Simulation summary

Q: What does DFT-r2SCAN give for cleavage along a (100) plane doped with Cd at Cu sites in Cu [Fm-3m, #225] (Cd coverage 3.92 atoms nm⁻² or 1 per 4 primitive 1×1 cells of the plane, no net cell charge, cut through a 1.79 Å interlayer gap, Cd embedded in the bulk before separation)?
A: The q_Bader(Cd) is 0.19 e, the minimum Cd-Cu distance is 2.527 angstrom and the dilation normal to the plane of the sheet is 0.27 angstrom.

Q: What does DFT-r2SCAN give for Cd migration by the vacancy mechanism in IrSi [Pnma] (on Si's site, paired with a vacancy of Si, axes b < a < c)?
A: The net atomic charge of Cd from Bader analysis, lowest-energy state is 0.48 e, the magnetic moment of Cd in the lowest-energy state is 0 Bohr magnetons, the relaxation volume in the lowest-energy state is 3.9 Å³, the closest Cd-Ir contact in the lowest-energy structure is 2.64 angstrom and the closest Cd-Si contact in the lowest-energy structure is 2.69 angstrom.

Q: What does r²SCAN+rVV10 give for one Cd atom on free-standing monolayer GaSe with one Se vacancy in the upper face (where it lands from above)?
A: The QTAIM charge of Cd is 0.03 e, the Cd magnetic moment (Hirshfeld) is 0.00 Bohr magnetons, the total spin moment M_tot is 0.0 Bohr magnetons and the minimum Cd–Ga distance is 3.79 angstrom.

Task: estimate the DFT-r2SCAN result for vacancy-assisted Cd migration in TiSi [Pnma, #62] (replacing silicon, paired with a silicon vacancy, with b < c < a).
Answer: Bader charge on Cd at the saddle point -0.86 e, Cd magnetic moment at the saddle point 0 Bohr magnetons, saddle-point relaxation volume 14.9 Å³, nearest cadmium-silicon distance at the transition state 2.49 angstrom and nearest cadmium-titanium distance at the transition state 2.63 angstrom